Calculated properties

c-boron phosphide, +2.25% biaxial strain in the (001) plane, other dimensions held; DFT (PBE); average nearest-neighbour interatomic distance: 1.999 angstrom; shortest B–neighbor distance in the first coordination shell: 1.999 angstrom; distance from B to its farthest first-shell neighbor: 1.999 angstrom
ZrAlInC (space group P-6m2); rev-vdW-DF2; DOS near E_F (about ±0.2 eV): 0.540 states/eV per atom